{"formula": "near-interface oxygen vacancy in a-SiO2/a-InGaZnO4, structural model 2", "case": "2.3 Å into the amorphous InGaZnO4 from interface 1, total charge 0, reaction: the O vacancy + H2 → 2 H on its cations", "xc": "DFT-HSE06", "remark": "one path at one site in one model; not checked against measurements", "IS energy referenced to the separated reactants, neutral site and gas-phase H2 [eV]": 0.44, "apparent activation energy relative to the separated neutral site and gas-phase H2 [eV]": 1.39, "final-state energy relative to the isolated neutral site and gas-phase H2 [eV]": -0.31}
{"formula": "an O vacancy near the interface of amorphous HfO2 on amorphous Al2O3", "case": "1.9 Å into the amorphous Al2O3 from interface 1, total charge 0, reaction: the O vacancy + H2 → 2 H on its cations", "xc": "DFT-r2SCAN", "remark": "one path at one site in one model; not checked against measurements", "IS energy referenced to the separated reactants, neutral site and gas-phase H2 [eV]": -0.15, "apparent activation energy relative to the separated neutral site and gas-phase H2 [eV]": 0.65, "final-state energy relative to the isolated neutral site and gas-phase H2 [eV]": -1.40}
{"formula": "regular indium-oxygen bond near the interface of amorphous Al2O3 on amorphous InGaZn4O7", "case": "2.0 Å into the amorphous InGaZn4O7 from interface 2, total charge 0, reaction: In-O + H2 → In-H + H-O", "xc": "r2SCAN+rVV10", "remark": "one path at one site in one model; not checked against measurements", "IS energy referenced to the separated reactants, neutral site and gas-phase H2 [eV]": 0.39, "apparent activation energy relative to the separated neutral site and gas-phase H2 [eV]": 1.20, "final-state energy relative to the isolated neutral site and gas-phase H2 [eV]": 0.72}
{"formula": "regular Ga-O bond near the interface of amorphous Al2O3 on β-Ga2O3(-201)", "case": "1.8 Å into the β-Ga2O3 from interface 1, total charge 0, reaction: Ga-O + H2 → Ga-H + H-O", "xc": "r2SCAN+rVV10", "remark": "one path at one site in one model; an end point may not be fully relaxed; the reactants have a lower arrangement; not checked against measurements", "IS energy referenced to the separated reactants, neutral site and gas-phase H2 [eV]": 2.06}
{"formula": "a regular Si-Si bond near the interface of SiO2 on Si(001) (model 3)", "case": "1.6 Å into the Si from interface 1, total charge 0, reaction: Si-Si + H2 → Si-H + H-Si", "xc": "HISS", "remark": "one path at one site in one model; the reactants have a lower arrangement; not checked against measurements", "IS energy referenced to the separated reactants, neutral site and gas-phase H2 [eV]": 0.81}
{"formula": "regular aluminum-oxygen bond near the interface of amorphous Al2O3 on amorphous InGa3Zn2O8", "case": "0.8 Å into the amorphous Al2O3 from interface 2, total charge 0, reaction: Al-O + H2 → Al-H + H-O", "xc": "r2SCAN+rVV10", "remark": "one path at one site in one model; not checked against measurements", "IS energy referenced to the separated reactants, neutral site and gas-phase H2 [eV]": 0.87, "apparent activation energy relative to the separated neutral site and gas-phase H2 [eV]": 1.14, "final-state energy relative to the isolated neutral site and gas-phase H2 [eV]": 1.00}
{"formula": "ordinary near-interfacial Si–Si bond in a SiO2-on-Si0.75Ge0.25(001) stack (Si0.75Ge0.25 strained to a_∥ = a_Si)", "case": "1.6 Å into the Si0.75Ge0.25 from interface 1, total charge 0, reaction: Si-Si + H2 → Si-H + H-Si", "xc": "r2SCAN+rVV10", "remark": "one path at one site in one model; the reactants have a lower arrangement; not checked against measurements", "IS energy referenced to the separated reactants, neutral site and gas-phase H2 [eV]": 0.71}
{"formula": "regular hafnium-oxygen bond near the interface of amorphous HfO2 on amorphous InGa3Zn2O8", "case": "1.7 Å into the amorphous HfO2 from interface 1, total charge 0, reaction: Hf-O + H2 → Hf-H + H-O", "xc": "r2SCAN+rVV10", "remark": "one path at one site in one model; not checked against measurements", "IS energy referenced to the separated reactants, neutral site and gas-phase H2 [eV]": 0.23, "apparent activation energy relative to the separated neutral site and gas-phase H2 [eV]": 1.53, "final-state energy relative to the isolated neutral site and gas-phase H2 [eV]": 0.87}
{"formula": "an O vacancy near the interface of HfO2/SiO2 on Si(110)", "case": "1.9 Å into the amorphous SiO2 from interface 1, the upper (110) face of Si against SiO2, total charge 0, reaction: Si-Si + H2 → Si-H + H-Si", "xc": "RPBE", "remark": "one path at one site in one model; not checked against measurements", "IS energy referenced to the separated reactants, neutral site and gas-phase H2 [eV]": 0.82, "apparent activation energy relative to the separated neutral site and gas-phase H2 [eV]": 2.68, "final-state energy relative to the isolated neutral site and gas-phase H2 [eV]": 0.41}
{"formula": "an O vacancy near the interface of GeO2 on Ge(001)", "case": "5.1 Å into the amorphous GeO2 from interface 2, total charge 0, reaction: Ge-Ge + H2 → Ge-H + H-Ge", "xc": "r2SCAN+rVV10", "remark": "one path at one site in one model; may include a change elsewhere in the stack; not checked against measurements", "IS energy referenced to the separated reactants, neutral site and gas-phase H2 [eV]": -0.10, "apparent activation energy relative to the separated neutral site and gas-phase H2 [eV]": 1.44, "final-state energy relative to the isolated neutral site and gas-phase H2 [eV]": -0.96}
{"formula": "oxygen vacancy (V_O) close to the interface between amorphous Al2O3 and amorphous In3GaZn2O8", "case": "1.3 Å into the amorphous In3GaZn2O8 from interface 1, total charge 0, reaction: the O vacancy + H2 → 2 H on its cations", "xc": "r2SCAN+rVV10", "remark": "one path at one site in one model; not checked against measurements", "IS energy referenced to the separated reactants, neutral site and gas-phase H2 [eV]": 0.12, "apparent activation energy relative to the separated neutral site and gas-phase H2 [eV]": 0.75, "final-state energy relative to the isolated neutral site and gas-phase H2 [eV]": -0.56}
{"formula": "an O vacancy near the interface of amorphous HfO2 on amorphous SiO2", "case": "0.3 Å into the amorphous HfO2 from interface 1, total charge 0, reaction: the O vacancy + H2 → 2 H on its cations", "xc": "HISS", "remark": "one path at one site in one model; the H2 is bound to the site; the reactants have a lower arrangement; not checked against measurements", "IS energy referenced to the separated reactants, neutral site and gas-phase H2 [eV]": 0.61}
{"formula": "V_O near the nitrided SiO2/polar-face 4H-SiC interface", "case": "0.4 Å into the amorphous SiO2 from interface 1, the Si face, (0001), of 4H-SiC against nitrided SiO2, total charge 0, reaction: Si-Si + H2 → Si-H + H-Si", "xc": "RPBE", "remark": "one path at one site in one model; may include a change elsewhere in the stack; not checked against measurements", "IS energy referenced to the separated reactants, neutral site and gas-phase H2 [eV]": 0.20, "apparent activation energy relative to the separated neutral site and gas-phase H2 [eV]": 2.23, "final-state energy relative to the isolated neutral site and gas-phase H2 [eV]": 0.29}
{"formula": "regular Ga-O bond near the interface of amorphous SiO2 on β-Ga2O3(010)", "case": "1.5 Å into the β-Ga2O3 from interface 1, total charge 0, reaction: Ga-O + H2 → Ga-H + H-O", "xc": "DFT-HSE06", "remark": "one path at one site in one model; not checked against measurements", "IS energy referenced to the separated reactants, neutral site and gas-phase H2 [eV]": 0.98, "apparent activation energy relative to the separated neutral site and gas-phase H2 [eV]": 2.21, "final-state energy relative to the isolated neutral site and gas-phase H2 [eV]": 1.50}
{"formula": "regular Ga-O bond near the interface of Al2O3 on Ga-terminated GaAs(001)", "case": "0.6 Å into the amorphous Al2O3 from interface 1, the upper cation-terminated (001) face of GaAs against Al2O3, total charge 0, reaction: Ga-O + H2 → Ga-H + H-O", "xc": "r2SCAN+rVV10", "remark": "one path at one site in one model; not checked against measurements", "IS energy referenced to the separated reactants, neutral site and gas-phase H2 [eV]": 0.50, "apparent activation energy relative to the separated neutral site and gas-phase H2 [eV]": 1.42, "final-state energy relative to the isolated neutral site and gas-phase H2 [eV]": 1.02}
{"formula": "a regular Si-N bond near the interface of Si3N4 on the polar faces of GaN", "case": "1.1 Å into the amorphous Si3N4 from interface 2, the N face, (000-1), of GaN against Si3N4, total charge 0, reaction: Si-N + H2 → Si-H + H-N", "xc": "RPBE", "remark": "one path at one site in one model; the bonds that change differ from those named; not checked against measurements", "IS energy referenced to the separated reactants, neutral site and gas-phase H2 [eV]": 0.51, "apparent activation energy relative to the separated neutral site and gas-phase H2 [eV]": 3.05, "final-state energy relative to the isolated neutral site and gas-phase H2 [eV]": 0.93}